Computed values

According to GGA-PBEsol, ZrPd6Bi (space group P4/mmm) has a volume of 16.2 Å³/atom.
In experiments on TiO2 (anatase, I41/amd), the smallest direct gap is 3.5 eV. According to DD-PBE0, TiO2 (space group P63/mmc) has a calculated smallest direct gap of 6.369 eV.
According to r²SCAN, BaIrO₆Pt (space group P312, No. 149) has a net moment of 0.33 μB/atom.
At the SevenNet-0 (machine-learned potential) level, CoNiP₄W₂ (space group P3̄m1, No. 164) (strained +1.5% in shear between [0001] and [11̄00]) shows an energy relative to the unstrained cell of 0.830 meV/atom and a shear stress of 1.318 GPa.
According to r²SCAN, δ′-NNb (space group P6₃/mmc, No. 194) (strained +2.25% in shear between [0001] and [11̄00]) has a mean distance to the nearest neighbour of 2.190 Å, a shortest distance from N to its first shell of neighbours of 2.187 Å and a longest distance from N to its first shell of neighbours of 2.236 Å.
According to SCAN, NbWMo (space group C2/m) (at 16 GPa) has a calculated band gap of 0.00 eV.
According to rVV10, Ne (space group P6₃/mmc, No. 194) (at p = 1.5 GPa) has a shear modulus (Hill average) of 5.28 GPa, a Young's modulus (Hill average) of 13.94 GPa, an elastic constant C11 of 21.09 GPa, an elastic constant C12 of 9.95 GPa and an elastic constant C13 of 7.90 GPa.
At the HSE06+D3 level, C₄H₇BrClNS₂ (space group Cc, No. 9) (at p = 0.5 GPa) shows a longest distance from H to its first shell of neighbours of 1.094 Å and a change in volume of -3.810 %.